When NiPtAl6 [P-6m2] is calculated with EAM (force field), the min. optical phonon freq. at Γ (imag. as negative) is -30.38 1/cm. We ran PBEsol on TaVN2 [P-6m2, hexagonal] (+2% equibiaxial strain in (0001)) and found that its min. optical phonon freq. at Γ (imag. as negative) is 217.4 1/cm. When ordered Cd0.5Zn0.5S [P3m1, trigonal] is calculated with PBE, the min. optical phonon freq. at Γ (imag. as negative) is 29.93 1/cm. When CdZnSSe [P3m1, trigonal] (-2.25% (0001) biaxial strain, out-of-plane dimension fixed) is calculated with Stillinger-Weber (force field), the min. optical phonon freq. at Γ (imag. as negative) is 94.74 1/cm. We ran GFN1-xTB (tight binding) on indium mononitride (InN) [F-43m, cubic] (-3% equibiaxial strain in (001)) and found that its min. optical phonon freq. at Γ (imag. as negative) is 435.5 1/cm. When Zr2MoN3 [P-3m1, trigonal] is calculated with SevenNet-0 (machine-learned potential), the min. optical phonon freq. at Γ (imag. as negative) is 93.61 1/cm. When unstrained RbCl (Fm-3m) is measured, the electronic permittivity is 2.2 (low temperature). When B1 rubidium chloride (+3% (001) biaxial strain, out-of-plane dimension fixed) is calculated with PBEsol, the min. optical phonon freq. at Γ (imag. as negative) is 87.09 1/cm and the orientationally averaged electronic relative permittivity ε_r,∞ is 2.326. We ran GFN1-xTB (tight binding) on elemental ruthenium (Ru) and found that its min. optical phonon freq. at Γ (imag. as negative) is 157.6 1/cm. We ran GFN1-xTB (tight binding) on 4H-germanium [P63/mmc, hexagonal] ([1-100], [11-20] shear strain component = +3.6%) and found that its min. optical phonon freq. at Γ (imag. as negative) is 40.85 1/cm. We ran SevenNet-0 (machine-learned potential) on 3R-CuRhO2 (+3% (0001) biaxial strain, out-of-plane dimension fixed) and found that its min. optical phonon freq. at Γ (imag. as negative) is 102.5 1/cm. When silver dithionate (AgSO3) [P21/m, monoclinic] is calculated with MACE-MPA-0+D3(BJ) (machine-learned potential), the min. optical phonon freq. at Γ (imag. as negative) is -443.9 1/cm. When InGa3N3As [P3m1, trigonal] is calculated with PET-OMAD-S (machine-learned potential), the min. optical phonon freq. at Γ (imag. as negative) is 60.65 1/cm.